DFT results

[ωB97M-V/SMD//B3LYP-D4] second transition state in the aqueous cleavage of the Sn-O bond of Sn(OH)3-OIn(OH)2(H2O) (a cluster model of an oxide of In, Ga, Zn or Sn, such as IGZO or ITO) by oxalic acid, 3 further explicit waters, etchant at 1 mol/L, a path on which the metal first binds the new group; at this point: Sn-O breaks and H transfer: Sn-O Wiberg bond order (bond to the leaving group) = 0.06, intrinsic atomic orbital charge on the central Sn = 1.96 e, intrinsic atomic orbital charge on the leaving O = -0.87 e